DFT results

YCo4B (P6/mmm) | DFT-LDA (remark: doubtful: it includes the strain energy of another functional's geometry) | formation energy: -0.4 eV/atom
TaNb<sub>3</sub>Sb<sub>4</sub> (Fdd2, No. 43) | MACE-MPA-0+D3(BJ) (machine-learned potential) | formation energy: -0.1 eV/atom
Mo<sub>2</sub>S<sub>3</sub>Te (P3m1, No. 156) | r²SCAN (remark: doubtful: it includes the strain energy of another functional's geometry) | formation energy: -0.8 eV/atom
Y<sub>3</sub>Sc<sub>4</sub>N<sub>7</sub> (R-3m, No. 166), ordered R-3m structure with 43% unlike-atom pairs | GGA-PBE (remark: doubtful: it includes the strain energy of another functional's geometry) | formation energy: -1.8 eV/atom
EuZnAlP2 (P21/m) | SevenNet-0 (machine-learned potential) | formation energy: -0.8 eV/atom
Sc<sub>2</sub>AlAs<sub>3</sub> (P-6m2, No. 187) | MACE-MPA-0 (machine-learned potential) | formation energy: -0.8 eV/atom
Nb<sub>3</sub>WC<sub>2</sub> (Cm, No. 8) | SCAN (remark: doubtful: it includes the strain energy of another functional's geometry) | formation energy: -0.4 eV/atom
barium zirconium trisulfide (P6<sub>3</sub>/mmc, No. 194) | GGA-PBE | formation energy: -1.8 eV/atom
BaHgO<sub>2</sub> (R-3m, No. 166) | MACE-MPA-0 (machine-learned potential) | formation energy: -1.7 eV/atom
GeBiSbTe₄ (I4̄m2, #119) | GGA-PBE | formation energy: 0.0 eV/atom
Mn<sub>2</sub>Ni<sub>4</sub>MgGa (R-3m, No. 166) | GGA-PBEsol | formation energy: -0.2 eV/atom
TaTi<sub>3</sub>Si<sub>4</sub> (Pm, No. 6) | PET-OMAD-S (machine-learned potential) | formation energy: -0.8 eV/atom
Ga<sub>3</sub>AlP<sub>4</sub> (R3m, No. 160) | PET-OMAD-S (machine-learned potential) | formation energy: -0.4 eV/atom
RuIr<sub>4</sub>Co<sub>3</sub> (P2, No. 3) | GGA-PBEsol | formation energy: 0.1 eV/atom
Pb<sub>2</sub>CrReO<sub>6</sub> (Fm-3m, No. 225) | GGA-PBEsol (remark: doubtful) | formation energy: -1.5 eV/atom
Ga<sub>2</sub>SbCl (R-3m, No. 166) | PET-OMat-S (machine-learned potential) | formation energy: -0.3 eV/atom